First-principles data

2H-SiC in P6$_3$mc, O dopant on a C site ($\mathrm{O_{C}}$), sublattice concentration 1/18 by TPSS → E$_{onset}$ (α = 10 μm⁻¹) 1.086 eV, spectral reflectance at 589 nm 20.46 %, index of refraction n for 589 nm light 2.620, extinction coefficient κ (λ = 589 nm) 0.267, index of refraction n for 193 nm light 3.604, extinction coefficient κ (λ = 193 nm) 2.055
Lu4Te3O4 in C2/m by PBEsol (remark: doubtful: the k-mesh, or the interpolation on it, may be too coarse) → E$_{onset}$ (α = 10 μm⁻¹) 0.733 eV, spectral reflectance at 589 nm 20.39 %, index of refraction n for 589 nm light 2.624, extinction coefficient κ (λ = 589 nm) 0.227
Bi2OS2 in P4/nmm by rev-vdW-DF2 → E$_{onset}$ (α = 10 μm⁻¹) 1.453 eV, spectral reflectance at 589 nm 46.07 %, index of refraction n for 589 nm light 4.162, extinction coefficient κ (λ = 589 nm) 2.055, index of refraction n for 193 nm light 1.018, extinction coefficient κ (λ = 193 nm) 1.817
PtSiS3 in C2/m by rev-vdW-DF2 → E$_{onset}$ (α = 10 μm⁻¹) 2.266 eV, spectral reflectance at 589 nm 31.77 %, index of refraction n for 589 nm light 3.559, extinction coefficient κ (λ = 589 nm) 0.280, index of refraction n for 193 nm light 2.163, extinction coefficient κ (λ = 193 nm) 1.940